Computed values

MEAM (force field) run on Ni2CoFe2 [I4mm] finished: average volume per atom = 11 Å³ per atom
PET-OMat-S (machine-learned potential) run on Ga4Li4Si3Ge [P-43m] finished: average volume per atom = 17 Å³ per atom